DFT results

We ran DFT (r2SCAN) on Ir3W2Nb (P4/mmm, tetragonal) and found that its calculated bandgap energy is 0.00 eV.

We ran DFT (PBEsol) on CsLaSe2O8 (P-3m1) (on the lattice of CsLaS2O8) (remark: without LO-TO splitting) and found that its maximum zone-center phonon frequency (no LO-TO splitting) is 961 1/cm.